a free-standing (100) film of 12 cation layers cut from polar orthorhombic (Pca21) ZrO2, polar axis c, bare
functional: one-shot HSE06 on r2SCAN+rVV10 orbitals and geometries
remark: not checked against measurements; the k-mesh can miss a band edge
average ionization potential of the two surfaces: 8.34 eV
mean of the top- and bottom-surface EAs: 3.12 eV
calculated band gap E$_g$ (counting any surface states): 5.22 eV

a free-standing (111) film of 5 cation layers cut from monoclinic (P21/c) HfO2, with 1 HCl taken up on each face per 49 Å² cell
functional: r2SCAN+rVV10
remark: not checked against measurements; sensitive to the arrangement of H; the k-mesh can miss a band edge
average ionization potential of the two surfaces: 7.78 eV
mean of the top- and bottom-surface EAs: 3.37 eV
calculated band gap E$_g$ (counting any surface states): 4.41 eV

isolated slab with 6 metal-atom layers built from bulk ferroelectric Pca21 Hf$_{0.5}$Zr$_{0.5}$O$_2$ in the (001) orientation, polar axis c, Hf and Zr in alternate planes, with 2 × (O added as a peroxide) on each face per 26 Å² cell, faces named by its polarization as cut
functional: r2SCAN+rVV10
remark: not checked against measurements; the film left that phase as it relaxed, and what it became depends on the search; the k-mesh can miss a band edge
ionisation energy E$_I$ on the P+ side: 6.55 eV
ionization energy of the negative polar surface: 7.61 eV
electron affinity (positive polarization face): 3.25 eV
electron affinity of the negative polar surface: 4.31 eV
calculated band gap E$_g$ (counting any surface states): 3.30 eV